Formula  Space group  System  Method  Calculated band gap Eg [eV]  measured
Co₂Pt₃Rh  P4/mmm, tetragonal  ε_[100] = +1%, uniaxial  DFT-PBE  0.0  -
CdSn3S2Se2  R-3m  +1% biaxial strain in the (0001) plane  WC  0.0  -
ZnTe  F-43m  +1% biaxial strain in the (001) plane  HSE06@PBE  2.1  unstrained ZnTe (zinc blende, F-43m): band gap 2.25 eV
ordered AlP₀.₂₅As₀.₇₅  R3m, rhombohedral  -  GW (G₀W₀@PBE)  2.1  -
Ba2CaOsO6  Fm-3m  -  HSEsol  0.0  -
ordered Ga₁.₅Al₀.₅BP₃  P6̄m2, hexagonal  -  DFT-HSE06  0.0  -
Al₅CuMoTa  P4/mmm, tetragonal  -  rSCAN  0.0  -
Cl₆GeZn  -  isolated sheet, constrained to the ZnGeBr₆ lattice  DFT-PBE  2.3  -
MoSeTe  P6̄m2, hexagonal  -  HSE06@PBE  1.1  -
ordered FeSe₀.₅Te₀.₅  Pmmn, orthorhombic  -  DFT-PBEsol  0.0  -
O₈Si₃Zr  Fmm2, orthorhombic  (100) biaxial strain, ε = +1.5%  GLLB-SC  8.6  -
Cl₂HNaZn  Pmmm, orthorhombic  at 20 GPa  DFT-PBEsol  1.8  -
O₇P₂Si  P6₃/m, hexagonal  input structure in space group P63/m  HSE06@PBE  8.1  -
ordered Ta₀.₆Nb₀.₄C  R3̄m, rhombohedral  uniaxial [112̄0] strain of +2%, laterally clamped  RPBE  0.0  -
ordered Hf₀.₅Zr₀.₅SnS₄  -  isolated sheet  DFT-PBE  0.2  -
IInPSc  P4mm, tetragonal  at 1.5 GPa  rev-vdW-DF2  0.0  -